{"compound": "Y₂GeIBr", "space_group": "P3m1", "method": "GGA-PBE", "calculated density [g/cm³]": 4.45, "E_hull (compound itself excluded from the hull) [meV/atom]": 3, "E_coh per atom [eV/atom]": 4.34}